DFT results

According to MGGAC, ScIn₂GaO₆ [Cm] has a computed widest gap near the Fermi level of 3.047 eV and a computed gap between filled and empty levels of 3.047 eV. At the PBEsol+D3(BJ) level, O_N (site 3 of 4) in CaMg₂Al₂N₄ [Cm] (x_O = 8.33%) shows a computed widest gap near the Fermi level of 1.821 eV and a computed gap between filled and empty levels of 0.000 eV. According to DFT (r2SCAN), Si_Sb in Li₃SbS₃ [R3̄] (1 out of 4) has a computed widest gap near the Fermi level of 1.444 eV and a computed gap between filled and empty levels of 1.444 eV. According to DFT (r2SCAN), Hg_In (site 1 of 4) in In₄Al₃PAs₆ [R3m] (1 out of 12) (remark: doubtful) has a computed widest gap near the Fermi level of 0.499 eV. At the HISS level, Eu_Y in Sr₃YRhO₆ [R3̄c] (1 out of 4) (remark: doubtful) shows a computed widest gap near the Fermi level of 4.041 eV. At the DFT (LDA) level, neutral V_Ag in AgF₂H [R3̄m] (32 atoms per supercell) shows a computed widest gap near the Fermi level of 1.277 eV and a computed gap between filled and empty levels of 0.000 eV. According to DFT (r2SCAN), P_O (3-fold site) in Mg₃V₂O₈ [R3̄m] (1 out of 32) (remark: doubtful) has a computed widest gap near the Fermi level of 1.096 eV. When undoped Mg3V2O8 (Cmce) is measured, the optical gap is 3.85 eV (fundamental absorption boundary, optical absorption). At the HISS level, CdZn₇SeTe₇ [P1] shows a computed widest gap near the Fermi level of 2.175 eV and a computed gap between filled and empty levels of 2.175 eV.